First-principles data

low-density a-InGaZnO₄ (ρ = 5.24 g/cm³), O atom (bonded to 1 In and 2 Ga; 2.90 Å from the defect) at interstitial H (charge +1; as a hydroxyl; nearest metals Zn at 2.4 Å, In at 2.6 Å, In at 2.9 Å, In at 3.1 Å and Ga at 3.2 Å) by LAK on r²SCAN geometries (remark: such values missed their lab check; a learned potential made the glass) → ¹⁷O C_Q 2.83 MHz